Calculated properties

formula	symmetry	case	functional	remark	result
α-Al2O3	R-3c	F on O's site next to N on O's site, charge -1, spin 1/2, about C1 symmetry, nucleus: O with 4 Al at 1.84 to 2.09 Å, 2.09 Å from the atom with the most spin	r2SCAN on HSE06 geometries	this charge is never the stable one; in a test radical the isotropic part was over 25% off the all-electron value	isotropic ¹⁷O hyperfine constant A_iso -61.8 MHz; anisotropic ¹⁷O hyperfine coupling constant b (A∥ = a + 2b) -3.78 MHz
bixbyite diindium trioxide	-	Mg_In–Mg_In center, charge -1, spin 1/2, on the In site with 6 O at a mean 2.18 Å and the In site with 6 O at a mean 2.19 Å, about C1 symmetry, nucleus: O with 1 Mg at 2.10 Å and 3 In at 2.17 to 2.24 Å, 2.62 Å from the atom with the most spin	DD-PBE0 on HSE06 geometries	this charge is never the stable one	isotropic ¹⁷O hyperfine constant A_iso -18.5 MHz; anisotropic ¹⁷O hyperfine coupling constant b (A∥ = a + 2b) -15.8 MHz; CQ(¹⁷O) 1.31 MHz; integrated spin magnetization in the atom's Voronoi volume 0.091 electrons
rutile tin(IV) oxide	P42/mnm, tetragonal	Sb_Sn–Al_Sn center, charge +1, spin 1/2, about C1 symmetry, nucleus: O with 1 Al at 2.12 Å and 2 Sn at 2.22 Å, with the most spin	r2SCAN on HSE06 geometries	in a test radical the isotropic part was over 25% off the all-electron value	isotropic ¹⁷O hyperfine constant A_iso -84.3 MHz; anisotropic ¹⁷O hyperfine coupling constant b (A∥ = a + 2b) -105 MHz
m-zirconium(IV) oxide	-	Mo_Zr, charge +1, spin 1/2, about C1 symmetry, nucleus: O with 3 Zr at 2.17 to 2.29 Å, 1 Mo at 2.19 Å and 1 O at 2.43 Å, 2.19 Å from the atom with the most spin	r2SCAN on HSE06 geometries	in a test radical the isotropic part was over 25% off the all-electron value	isotropic ¹⁷O hyperfine constant A_iso -0.31 MHz; anisotropic ¹⁷O hyperfine coupling constant b (A∥ = a + 2b) -2.32 MHz
rutile TiO2	P42/mnm	Tc on Ti's site, charge -2, spin 3/2, about Cs symmetry, nucleus: O with 2 Ti at 1.86 to 1.95 Å and 1 Tc at 2.06 Å, 2.06 Å from the atom with the most spin, mean of 2 alike	DD-PBE0 on HSE06 geometries	this charge is never the stable one	isotropic ¹⁷O hyperfine constant A_iso -0.97 MHz; anisotropic ¹⁷O hyperfine coupling constant b (A∥ = a + 2b) -1.69 MHz; CQ(¹⁷O) -2.58 MHz; integrated spin magnetization in the atom's Voronoi volume 0.039 electrons
α-quartz silicon(IV) oxide	-	S_O–N_O center, charge 0, spin 1/2, about C1 symmetry, nucleus: O with 2 Si at 1.61 to 1.62 Å, 3.12 Å from the atom with the most spin	HSE06	-	isotropic ¹⁷O hyperfine constant A_iso -2.88 MHz; anisotropic ¹⁷O hyperfine coupling constant b (A∥ = a + 2b) -1.13 MHz; CQ(¹⁷O) -5.47 MHz; nuclear quadrupole coupling asymmetry η 0.24; integrated spin magnetization in the atom's Voronoi volume 0.007 electrons; local p-channel spin population (PAW-sphere projection) 0.004 electrons
β-Ga2O3	C2/m	Mg on Ga's site next to Sn on Ga's site, charge +1, spin 1/2, on the Ga site with 6 O at a mean 2.00 Å and the Ga site with 6 O at a mean 2.00 Å, about C1 symmetry, nucleus: O with 3 Ga at 1.85 to 1.93 Å, 2.76 Å from the atom with the most spin	PBEsol on HSE06 geometries	-	isotropic ¹⁷O hyperfine constant A_iso -3.68 MHz; anisotropic ¹⁷O hyperfine coupling constant b (A∥ = a + 2b) -9.68 MHz; CQ(¹⁷O) 5.87 MHz; integrated spin magnetization in the atom's Voronoi volume 0.060 electrons
baddeleyite-type hafnium(IV) oxide	-	Nb_Hf–Mg_Hf center, charge -2, spin 1/2, about C1 symmetry, nucleus: O with 1 Nb at 2.04 Å and 2 Hf at 2.04 to 2.14 Å, 2.04 Å from the atom with the most spin	r2SCAN on HSE06 geometries	in a test radical the isotropic part was over 25% off the all-electron value	isotropic ¹⁷O hyperfine constant A_iso -0.39 MHz; anisotropic ¹⁷O hyperfine coupling constant b (A∥ = a + 2b) -3.38 MHz
hexagonal lanthanum sesquioxide	-	O_i–Ge_La center, charge +2, spin 1/2, about C1 symmetry, nucleus: O with 1 O at 1.32 Å and 5 La at 2.61 to 3.20 Å, 1.32 Å from the atom with the most spin	r2SCAN on HSE06 geometries	in a test radical the isotropic part was over 25% off the all-electron value	isotropic ¹⁷O hyperfine constant A_iso -48.2 MHz; anisotropic ¹⁷O hyperfine coupling constant b (A∥ = a + 2b) -61.9 MHz
hafnon (hafnium(IV) silicate)	-	Si_Hf–F_O center, charge 0, spin 1/2, about C1 symmetry, nucleus: O with 1 Si at 1.61 Å and 1 Hf at 2.04 Å, 2.49 Å from the atom with the most spin	DD-PBE0 on HSE06 geometries	-	isotropic ¹⁷O hyperfine constant A_iso -27.6 MHz; anisotropic ¹⁷O hyperfine coupling constant b (A∥ = a + 2b) -5.89 MHz; CQ(¹⁷O) -3.29 MHz; integrated spin magnetization in the atom's Voronoi volume 0.042 electrons
ordered Hf0.5Zr0.5O2	Pc, monoclinic	La_Zr–Al_Zr center, polar orthorhombic phase, Hf and Zr in alternate (001) planes, charge -1, spin 1/2, about C1 symmetry, nucleus: O with 1 Al at 1.87 Å, 1 O at 2.09 Å, 1 Hf at 2.12 Å and 1 La at 2.46 Å, 2.09 Å from the atom with the most spin	r2SCAN on HSE06 geometries	this charge is never the stable one; in a test radical the isotropic part was over 25% off the all-electron value	isotropic ¹⁷O hyperfine constant A_iso -90.7 MHz; anisotropic ¹⁷O hyperfine coupling constant b (A∥ = a + 2b) -70.4 MHz
zircon-type ZrSiO4	-	Y_Zr, charge 0, spin 1/2, about C1 symmetry, nucleus: O with 1 Si at 1.60 Å, 1 Zr at 2.16 Å and 1 Y at 2.37 Å, 2.46 Å from the atom with the most spin	PBEsol on HSE06 geometries	the defect's images may have set the spin's place	isotropic ¹⁷O hyperfine constant A_iso -1.93 MHz; anisotropic ¹⁷O hyperfine coupling constant b (A∥ = a + 2b) -12.9 MHz; CQ(¹⁷O) 3.28 MHz; integrated spin magnetization in the atom's Voronoi volume 0.080 electrons
magnesium monoxide	Fm-3m, cubic	N_O–B_Mg center, charge -1, spin 1/2, about Cs symmetry, nucleus: O with 5 Mg at 1.97 to 2.05 Å, 2.89 Å from the atom with the most spin	DD-PBE0 on HSE06 geometries	this charge is never the stable one	isotropic ¹⁷O hyperfine constant A_iso -34.5 MHz; anisotropic ¹⁷O hyperfine coupling constant b (A∥ = a + 2b) -4.37 MHz; CQ(¹⁷O) 1.66 MHz; integrated spin magnetization in the atom's Voronoi volume 0.039 electrons
tetragonal SrTiO3	I4/mcm	Re on Ti's site, charge +1, spin 1, about C1 symmetry, nucleus: O with 2 Ti at 1.88 to 2.03 Å and 2 Sr at 2.74 Å, 4.37 Å from the atom with the most spin, mean of 2 alike	r2SCAN on HSE06 geometries	some of the distortion may be the host's own; in a test radical the isotropic part was over 25% off the all-electron value	isotropic ¹⁷O hyperfine constant A_iso -0.78 MHz; anisotropic ¹⁷O hyperfine coupling constant b (A∥ = a + 2b) -0.64 MHz
rutile GeO2	P42/mnm	Mo on Ge's site, charge +1, spin 1/2, about D2h symmetry, nucleus: O with 3 Ge at 1.88 to 1.92 Å, 3.45 Å from the atom with the most spin, mean of 4 alike	r2SCAN on HSE06 geometries	in a test radical the isotropic part was over 25% off the all-electron value	isotropic ¹⁷O hyperfine constant A_iso -5.35 MHz; anisotropic ¹⁷O hyperfine coupling constant b (A∥ = a + 2b) -1.07 MHz
cubic Y2O3	Ia-3	Ca on Y's site next to Hf on Y's site, charge +1, spin 1/2, on the Y site with 6 O at a mean 2.28 Å and the Y site with 6 O at a mean 2.28 Å, about C1 symmetry, nucleus: O with 4 Y at 2.26 to 2.35 Å, 2.83 Å from the atom with the most spin	HSE06	-	isotropic ¹⁷O hyperfine constant A_iso -8.56 MHz; anisotropic ¹⁷O hyperfine coupling constant b (A∥ = a + 2b) -11.8 MHz; CQ(¹⁷O) -1.68 MHz; nuclear quadrupole coupling asymmetry η 0.25; integrated spin magnetization in the atom's Voronoi volume 0.069 electrons; atomic s spin population ρs (PAW sphere) 0.002 electrons
diamond (carbon)	-	O_C–Mg_C center, charge 0, spin 1, about Cs symmetry, nucleus: O with 2 C at 1.42 Å and 1 Mg at 1.73 Å, part of the defect, 2.08 Å from the atom with the most spin	r2SCAN on HSE06 geometries	the ground state is unsure; in a test radical the isotropic part was over 25% off the all-electron value	isotropic ¹⁷O hyperfine constant A_iso -90.0 MHz; anisotropic ¹⁷O hyperfine coupling constant b (A∥ = a + 2b) -7.44 MHz